Calculated properties

BaMg2F6 [P4/mmm] / r2SCAN meta-GGA / elastic shear modulus: 29 GPa / E-modulus: 77 GPa
Ba2ZnAs2 [Ibam] / r²SCAN+rVV10 / theoretical density: 5.39 g cm⁻³ / decomposition energy (negative if stable): -57 meV atom⁻¹ / E_coh: 3.62 eV atom⁻¹